PBEsol predicts that gadolinium replacing gallium in GaInO4Zn in R3m (ordered model, neutral) has a Gd self-force constant along the softest principal axis of 18.0 eV/Å², an intermediate principal on-site spring constant k_mid of gadolinium of 22.1 eV/Å² and a Gd self-force constant along the stiffest principal axis of 22.1 eV/Å².